DFT results

1. a-InGaZnO₄, O atom (bonded to 2 In, 1 Ga and 1 Zn; 3.71 Å from the defect) at interstitial H (charge +1; as a hydroxyl; nearest metals Ga at 2.3 Å, Zn at 2.5 Å, Zn at 2.5 Å, In at 2.6 Å and Zn at 2.7 Å): HSE06 on r²SCAN geometries (remark: such values missed their lab check; a learned potential made the glass; the sign means little, as η is near 1) C_Q(¹⁷O) 2.40 MHz